Computed values

Sc2MgZr5 [Amm2] by r2SCAN → formation energy 0.06 eV/atom